First-principles data

At the PBEsol+DMFT level, Pd6CuAu (P2/m) shows a largest screened d-shell local moment in the paramagnetic phase of 0.117 μB, a maximum instantaneous local moment of a d shell of 0.686 μB and a m*/m_band of 1.175.